At the LC-ωPBE-D3(BJ)/SMD//B3LYP-D4 level, the aqueous cleavage of the Si-O bond of Si(CH2Cl)(OH)2-OSiH3 (a cluster model of a low-k film or a silane's monolayer) by water (in neat water with 3 additional explicit waters, associative route) (remark: this method missed its lab check) shows a Gibbs free energy of association of the separated reactants into the reactant complex at 25 °C of 12.4 kJ mol⁻¹, a ΔG for forming the first intermediate, an adduct, from the separate reactants at 25 °C of 92.8 kJ mol⁻¹, a relative free energy at 25 °C of the adduct formed as the second intermediate, with the sum of the isolated reactants set to zero of 81.5 kJ mol⁻¹ and a Gibbs free energy of the product complex relative to the separated reactants at 25 °C of 27.4 kJ mol⁻¹. According to r2SCAN+rVV10, HfCl4 adsorbed on a full inhibitor layer of (dimethylamino)trimethylsilane (bound by SiMe3(NMe2) + H* → SiC3H9* + C2H7N; 2.7 per nm²) on amorphous Al2O3 surface bearing 7.2 OH groups per nm² (slab cell with a surface area of 1.11 nm²) (remark: one patch of a glass that a learned potential made; the slab has a lower form) has a d_min(Hf_molecule–O_surface) of 2.14 angstrom, a d_min(Cl_molecule–Al_surface) of 2.33 angstrom, a precursor Hf height above the top non-hydrogen atom of the undisturbed layer of -1.5 angstrom and a total Bader charge of the adsorbed molecule of -0.13 e. At the RPBE level, F at the Σ3 (111)[1-10] symmetric tilt grain boundary in bcc W (one solute atom per 0.70 nm²) (remark: only its sign in r2SCAN was checked against measurements) shows a solute-induced change in the work of separation per solute atom in the Rice-Wang model, lowest-energy site on either fracture surface (negative = embrittling) of -4.12 eV. At the r2SCAN+rVV10 level, SiCl4/O-terminated TiN(111), O filling the next N layer, one in three O bearing H (coverage 1.08 × 10¹⁴ cm⁻², molecular state) (remark: not checked against measurements; an idealized termination) shows a binding energy to the surface (negative if bound) of -0.52 eV. According to PBEsol, calcium ruthenium phosphide (CaRu2P2) (space group I4/mmm, No. 139) (structure optimized with r2SCAN) has a ⟨vF⟩ of 6.32 ×10⁵ m/s. At the rev-vdW-DF2 with HSE06 band edges level, C on Se's site in 2H-WSe2 (space group P63/mmc) (with the pure elements as reservoirs) (remark: not checked against measurements) shows a formation energy with the Fermi level at midgap of 3.04 eV and a lowest-formation-energy charge state at midgap of 0.00 e. At the r2SCAN-D4//ωB97X-D3(BJ) level, the gas-phase dissociative ionization e⁻ + Sn(NMe2)4 → Sn(NMe2)3 + NMe2⁺ + 2 e⁻ (remark: not checked against measurements; a ground state's spin is unsure; the ion is taken intact, though it has a lower isomer) shows a thermochemical threshold at 0 K of 10.48 eV. At the transition-state theory on rev-vdW-DF2//r2SCAN+rVV10 level, the reaction O-SiMe2(NMe2)* + O3 → O-SiMe(NMe2)(CH2-OOOH)* (oxidant's insertion; following O-H* + SiMe2(NMe2)2 → O-SiMe2(NMe2)* + HNMe2; the grafted Si is bonded to one O of the surface) on hydroxylated (101) surface of α-cristobalite SiO2, 4.9 OH nm⁻², all single silanols (lateral cell area of 1.63 nm²) (remark: not checked against measurements; one determinant describes ozone poorly) shows a common logarithm of the barrier-crossing frequency per free site, in s⁻¹, from the gas at 1 Torr and 100 °C of -4.7, a common logarithm of the barrier-crossing frequency per free site, in s⁻¹, from the gas at 1 Torr and 200 °C of -3.2, a common logarithm of the barrier-crossing frequency per free site, in s⁻¹, from the gas at 1 Torr and 300 °C of -2.2 and a common logarithm of the barrier-crossing frequency per free site, in s⁻¹, from the gas at 1 Torr and 400 °C of -1.5. According to PBEsol on HSE06 geometries, the P_Si-V_N associate in beta-Si3N4 (space group P6_3/m, No. 176) (charge -3, spin 1/2, on the N site with 3 Si at a mean 1.74 Å, about Cs symmetry, nucleus: N with 2 Si at 1.62 to 1.63 Å, 2.75 Å from the atom with the most spin) (remark: its atoms moved far from the named sites) has a ¹⁴N isotropic hyperfine coupling constant of 43.3 MHz, a ¹⁴N dipolar HFCC A_dip (A∥ = A_iso + 2A_dip) of 5.81 MHz, an e²Qq/h (¹⁴N) of -1.23 MHz and a ∫(ρ↑ − ρ↓) dV over the atom's Voronoi cell of 0.137 electrons. At the DD-PBE0 on r2SCAN geometries level, an interstitial Ru atom in sp²-bonded a-BN (lowest-energy site per supercell, averaged over supercells) (remark: not checked against measurements; the glass is a bond-switching model) shows an acceptor level (0/-1) above Ev of 2.91 eV. According to optB88-vdW//rev-vdW-DF2, the surface reaction AlH(CH3)Cl_ads → AlHCl_ads + CH3_ads at the Al/Co-terminated (110) surface of CoAl (remark: the same calculation in rev-vdW-DF2 missed its lab check; no saddle, as the path falls straight to the products) has a peak energy of the proposed reaction pathway with respect to the adsorbed reactant of 0.31 eV and an E_max(proposed path) − E(gas-phase reactant) of -2.33 eV. According to LAK on r2SCAN geometries, an O atom (bonded to 3 Ga at 1.82 to 2.01 Å) (the higher in coupling of 2 such) in Ga2O3 in the amorphous state (pristine, quenched model 4) (remark: such values missed their lab check; a learned potential made the glass) has a ¹⁷O NMR quadrupolar coupling parameter C_Q of 5.91 MHz.